Computed values

Crystal & Space group & System & Theory & Remark & Result & experiment \\
\hline
tetragonal NiNbGe & I4/mmm & - & PBEsol & - & heat of formation -0.5 eV atom⁻¹ & - \\
rhombohedral InGeTe & R-3m & - & rVV10 & - & lowest zone-centre optic mode frequency (negative when imaginary) 30.34 cm-1 & - \\
Y3Co2Pd & P4/mmm & - & HSE06 & - & DOS near E$_{F}$ (about ±0.4 eV) 0.421 states/eV per atom; spin polarization near the Fermi level 22.35 %; maximum atom-resolved spin moment 1.609 Bohr magnetons & - \\
trigonal MoW$_{3}$S$_{3}$Se$_{5}$ & P3m1 & -1% (0001) biaxial strain & PET-OMAD-S+D3(BJ) (machine-learned potential) & - & lowest zone-centre optic mode frequency (negative when imaginary) 22.35 cm-1 & - \\
hexagonal IrTiGe & P-6m2 & - & LDA & - & ρλ perpendicular to the c-axis 14.52 10⁻¹⁶ Ω m²; c-axis resistivity–mean free path product 5.949 10⁻¹⁶ Ω m² & - \\
trigonal AuPd & P-3m1 & - & PET-OMAD-S (machine-learned potential) & - & V/N 16 A^3/atom & - \\
Mg3Y2Hf & P4/mmm & - & MACE-MPA-0 (machine-learned potential) & - & bulk modulus 48 GPa & - \\
tetragonal PdPtAl$_{2}$ & P4/mmm & - & TM & - & DOS near E$_{F}$ (about ±0.2 eV) 0.335 states/eV per atom; mean Fermi velocity ⟨v$_{F}$⟩ 9.179 10⁵ m/s & - \\
orthorhombic GaInNa$_{2}$H$_{4}$ & Amm2 & - & r2SCAN & - & calculated smallest direct gap 1.215 eV & - \\
Ta2NiAl3 & P63/mmc & at 20 GPa & r2SCAN & - & electrical resistivity at 300 K 12 uOhm cm & - \\
monoclinic NbTi$_{2}$GeSi$_{5}$ & C2 & - & r2SCAN & - & mean distance between the niobium site and the 10 closest atoms 2.707 Å & - \\
monoclinic ordered Zr$_{0.5}$Ti$_{0.5}$Zn$_{5}$ & C2/m & - & HSE06 & - & heat of formation -0.1 eV atom⁻¹ & - \\
AgTlTe & Cmcm & - & MACE-MPA-0 (machine-learned potential) & doubtful: it relaxed to a cell whose proportions differ from the given one's by over 8%; without LO-TO splitting & top zone-centre optical mode 95 cm-1 & - \\
tetragonal Fe$_{4}$LaCa$_{3}$C$_{4}$ & I4mm & -1.5% (100) biaxial strain & SevenNet-0 (machine-learned potential) & without LO-TO splitting & top zone-centre optical mode 477 cm-1 & - \\
trigonal Al$_{3}$Ga$_{2}$BiAs$_{6}$ & P3m1 & cell parameters taken from InGa$_{2}$Al$_{3}$As$_{6}$ & PBEsol & - & calculated smallest direct gap 0.482 eV & - \\
tetragonal Hf$_{3}$SiO$_{8}$ & I-42m & - & r2SCAN & - & calculated smallest direct gap 5.334 eV & - \\
rhombohedral ordered GaP$_{0.5}$Sb$_{0.5}$ & R3m & - & optB86b-vdW & - & DOS near E$_{F}$ (about ±0.2 eV) 0.047 states/eV per atom & - \\
orthorhombic CdRb$_{2}$O$_{2}$ & Ibam & - & r2SCAN & - & electron band mass 0.36 m₀ & - \\
rhombohedral LiLaSTe & R-3m & +0.75% (10-10) biaxial strain & SevenNet-0 (machine-learned potential) & - & strain energy 0.561 meV per atom; average in-plane stress (tensile positive) 0.430 GPa & - \\
orthorhombic AgBaSO & Pmmm & - & HSE06 & - & V/N 22 A^3/atom & - \\
rhombohedral Cd$_{2}$Pb$_{2}$S$_{3}$Se & R-3m & - & AM05 & - & calculated bandgap energy 0.6 eV & - \\
tetragonal AgLi$_{2}$NaI$_{4}$ & I-42m & - & PBEsol+D3(BJ) & doubtful: it includes the strain energy of another functional's geometry & heat of formation -1.2 eV atom⁻¹ & - \\
cubic IrRh$_{3}$ & Pm-3m & under uniaxial strain of +3% in the [001] direction, other dimensions fixed & GAM & - & lowest zone-centre optic mode frequency (negative when imaginary) 153.6 cm-1 & - \\
orthorhombic ordered In$_{0.25}$Ga$_{0.75}$N & Pmm2 & - & r2SCAN & - & mass density 6.398 g/cm^3; mean NN distance 1.972 Å; cell length a 3.256 Å; b 6.553 Å; unit cell dimension c 4.622 Å; mean distance between the nitrogen site and the 4 closest atoms 2.004 Å & - \\
Ca2CdSbBi & Cmc21 & - & WC & - & V/N 29 A^3/atom & - \\
tetragonal PtBa$_{3}$O$_{4}$ & I4/mmm & - & SOGGA11 & without LO-TO splitting & top zone-centre optical mode 606 cm-1 & - \\
monoclinic PbTl$_{2}$HgCl$_{4}$ & C2/m & -3% (100) biaxial strain & QSGW & - & calculated smallest direct gap 4.293 eV & - \\
rhombohedral Al$_{2}$S$_{3}$ & R-3 & - & PBEsol & doubtful: two programs disagree under PBEsol & average lattice thermal conductivity at 300 K 7.076 W/(m K); lattice thermal conductivity perpendicular to the c axis at 300 K 7.779 W/(m K); average lattice thermal conductivity of the isotopically pure crystal at 300 K 7.095 W/(m K) & - \\
rhombohedral AgSr$_{2}$P & R-3m & - & HSE06 & - & cell length a 4.506 Å; unit cell dimension c 23.12 Å; mass density 3.849 g/cm^3; mean NN distance 3.135 Å & - \\
Pt2Si & I4/mmm & - & HSE06 & - & heat of formation -0.9 eV atom⁻¹ & formation enthalpy = -213.4 kJ/mol \\
orthorhombic Pd$_{4}$NbHf & Pmmm & cell parameters taken from TaNbPd$_{4}$ & optB88-vdW & - & calculated bandgap energy 0.0 eV & - \\
hexagonal SnAuV$_{4}$C$_{2}$ & P-6m2 & - & r2SCAN+SOC & - & heat of formation -0.4 eV atom⁻¹ & - \\